Calculated properties

[PBEsol] Ba2TaSnO6 (P4/mmm): lattice constant a = 4.148 Å, lattice constant c = 8.430 Å, density = 7.672 g/cm³, mean distance to the nearest neighbour = 2.209 Å, shortest distance from Ba to its first shell of neighbours = 2.929 Å, longest distance from Ba to its first shell of neighbours = 2.985 Å
[PBEsol] YScInN3 (P3m1, #156), uniaxial strain ∥ [0001]: -3%: electron effective mass = 0.48 m_e
[PBEsol] TiS (P63/mmc), +3% uniaxial strain along [11-20] (remark: doubtful: the average over energy may be far from the value at the Fermi level itself, and can even change the other way): density of states within about 0.2 eV of the Fermi level = 0.563 states/eV per atom
[optB88-vdW] 1T-NbSe2: density of states within about 0.2 eV of the Fermi level = 0.659 states/eV per atom, mean Fermi velocity = 4.152 10⁵ m/s
[LDA] YNi4B (P6/mmm, #191): volume = 12 Å³/atom
[PET-OMat-S (machine-learned potential)] In5NSb4 (R3m, #160): formation energy = 0.1 eV/atom
[r²SCAN+rVV10] Cd4HgTe5 (R3m): electron effective mass = 0.06 m_e
[SevenNet-0 (machine-learned potential)] SnPb4Ge5 (I-4m2, #119): shear modulus (Hill average) = 9.04 GPa, Young's modulus (Hill average) = 25.31 GPa, elastic constant C11 = 53.79 GPa, elastic constant C12 = 34.94 GPa, elastic constant C13 = 36.75 GPa, elastic constant C33 = 54.13 GPa
[PBE] AgAsPCl (Pm, #6), at a pressure of 1.5 GPa (remark: doubtful): density of states within about 0.2 eV of the Fermi level = 0.249 states/eV per atom
[MACE-MPA-0 (machine-learned potential)] Zn2PbSn (Pm, #6), (001) biaxial strain, ε = -1% (remark: doubtful): volume = 23 Å³/atom
[PBEsol] Cu2CN2 (I4/mmm, #139), (100) biaxial strain, ε = -0.75%: volume = 12 Å³/atom
[LDA] CdSnO2 (P4mm): volume = 16 Å³/atom
[PBEsol] MgTiNi2Bi2 (R3m, #160), (0001) biaxial strain, ε = +1%: volume = 19 Å³/atom
[PET-OMat-S (machine-learned potential)] TaBi2SbO10 (P4mm, #99), at a pressure of 4.5 GPa: volume = 20 Å³/atom
[HSE06@PBE] WMoS3Se (P3m1, #156), (0001) biaxial strain, ε = -1.2%: calculated band gap = 1.4 eV
[PBE] YScIn2N4 (C2): density = 6.629 g/cm³, mean distance to the nearest neighbour = 2.318 Å, lattice constant a = 6.663 Å, lattice constant b = 13.29 Å, lattice constant c = 5.788 Å, β of the conventional cell = 124.9 °